Calculated properties

Ca3Ge2Si2 (C2/m) by r2SCAN meta-GGA -> bare plasma frequency ω_pl 2.64 eV, Fermi velocity v_F (rms) 5.01 ×10⁵ m/s, ρλ 38.7 ×10⁻¹⁶ Ω m², minimum plasma frequency 1.73 eV, largest principal plasma frequency 3.20 eV, ρ_0λ along the best axis 30.9 ×10⁻¹⁶ Ω m²
hexagonal DyPt4In4 (#194) by r2SCAN meta-GGA -> real part of the dielectric function at 633 nm -5.0, absorptive part ε_2 of the complex permittivity for 633 nm light 17
ThNiAl4Si2 (P4/mmm) by r2SCAN meta-GGA -> real part of the dielectric function at 633 nm 4.2, absorptive part ε_2 of the complex permittivity for 633 nm light 24
orthorhombic Hf3Rh2PdGaAl2 (#38) by r2SCAN meta-GGA -> Hf 5d contribution to N(E_F) in states per eV per Hf atom 0.54, Rh 4d contribution to N(E_F) in states per eV per Rh atom 0.42, Pd 4d contribution to N(E_F) in states per eV per Pd atom 0.14, Ga 4s contribution to N(E_F) in states per eV per Ga atom 0.022, Ga 4p contribution to N(E_F) in states per eV per Ga atom 0.35, Al 3p contribution to N(E_F) in states per eV per Al atom 0.36
tetragonal SrZrPt (#129) by r2SCAN meta-GGA -> average Bader volume of Sr 23.0 Å3, average Bader volume of Zr 17.0 Å3, average Bader volume of Pt 42.7 Å3
ScRuPdAl (P4mm) by r2SCAN meta-GGA -> electron occupation of the 3p subshell per aluminum atom 2.1, band center ε_3p − E_F of occupied Al states -3.66 eV
triclinic Ni8SnAs2 (#2) by r2SCAN meta-GGA -> electron occupation of the 4s subshell per arsenic atom 1.6, band center ε_4s − E_F of occupied As states -12.77 eV, electron occupation of the 4p subshell per arsenic atom 3.8, band center ε_4p − E_F of occupied As states -5.47 eV
In3UI2Cl6 (C2/m) by HSE06 hybrid DFT -> largest magnitude of the magnetisation integrated over one U-centred atomic sphere 2.66 μ_B